{"compound": "TiNb2WO10", "space_group": "P21/m", "method": "DFT-HSE06", "computed VBM–CBM gap [eV]": 3.46}
{"compound": "CdIn2SnP4", "space_group": "I-4", "method": "DD-r2SCANH with spin-orbit coupling", "computed VBM–CBM gap [eV]": 1.24}
{"compound": "Mg3In2Sn3As8", "space_group": "P-42m", "method": "DFT-HSE06", "computed VBM–CBM gap [eV]": 0.87}
{"compound": "Ge2SiN4", "space_group": "R-3", "method": "DFT-HSE06", "computed VBM–CBM gap [eV]": 4.54}
{"compound": "ZnV2O4", "space_group": "Fd-3m", "method": "DFT-r2SCAN", "computed VBM–CBM gap [eV]": 0.30}
{"compound": "SrFeO3", "space_group": "Pm-3m", "method": "DFT-HSE06", "computed VBM–CBM gap [eV]": 0.26}
{"compound": "Y5Bi18IrO36", "space_group": "P-3", "method": "DFT-HSE06", "computed VBM–CBM gap [eV]": 2.39}
{"compound": "SbO(AsO4)", "space_group": "Pnma", "method": "DFT-HSE06", "computed VBM–CBM gap [eV]": 3.38}